{"formula": "BaNiO2", "sg": "Cmcm", "case": "Rh substituting for Ni, 1 in 8", "xc": "DFT (PBEsol)", "calculated gap between filled and empty levels [eV]": 0.000}
{"formula": "Ti4N", "sg": "Cmmm", "case": "neutral N interstitial, 30-atom cell", "xc": "DFT (r2SCAN)", "density of states within about 0.4 eV of the Fermi level [states/eV per atom]": 0.724}
{"formula": "NiAg8", "sg": "I4/mmm", "case": "Au substituting for Ag (next to 10 Ag and 2 Ni), 1 in 24", "xc": "r2SCAN+SOC", "remark": "doubtful: it includes the strain energy of another functional's geometry", "substitution energy [eV]": -0.29}
{"formula": "Sc2S", "sg": "P63/mmc", "case": "(10-10) surface, 5.9 Å film", "xc": "DFT (PBEsol)", "work function [eV]": 3.54}
{"formula": "cubic As4 Si3", "sg": "P-43m, #215", "case": "neutral vacant arsenic site (Va_As), 28-atom cell, As-rich", "xc": "rSCAN", "remark": "doubtful: it includes the strain energy of another functional's geometry", "formation energy [eV]": 2.50}
{"formula": "tetragonal Nb1 Ru6 Ti1", "sg": "P4/mmm, #123", "case": "neutral ruthenium-on-niobium antisite defect (Ru_Nb), 32-atom cell", "xc": "hybrid DFT (HSE06)", "density of states within about 0.4 eV of the Fermi level [states/eV per atom]": 0.889}
{"formula": "Y3ScC2Se2", "sg": "P3m1", "xc": "DFT (PBEsol)", "density of states within about 0.2 eV of the Fermi level [states/eV per atom]": 0.079, "shear modulus (Hill average) [GPa]": 72.82, "Young's modulus (Hill average) [GPa]": 178.6, "elastic constant C11 [GPa]": 196.1, "elastic constant C12 [GPa]": 64.72, "elastic constant C13 [GPa]": 59.22}
{"formula": "tetragonal Cu1 Nb1 Pd6", "sg": "P4/mmm, #123", "xc": "DFT (PBEsol)", "density of states within about 0.4 eV of the Fermi level [states/eV per atom]": 0.753}